Calculated properties

Q: What does GGA-PBE give for InZnSiN3 (space group Cc) (+2.4% biaxial strain in the (001) plane)?
A: The calculated band gap is 1.5 eV.

Task: estimate the r²SCAN result for LiCu3 intermetallic (space group I4/mmm).
Answer: calculated band gap 0.0 eV